Calculated properties

With DFT-r2SCAN, we obtain for interstitial copper at an a-type threading edge dislocation (TED) in hexagonal GaN (space group P6_3mc) (Burgers vector 1/3⟨11-20⟩, line along [0001], glide plane (1-100), core structure: 8 ring, one defect per 10.4 Å of line) a nearest-neighbour distance of Cu in the bulk, charge state +1 of 1.99 Å and a Löwdin charge of Cu in the bulk, charge state +1 of 0.98 e.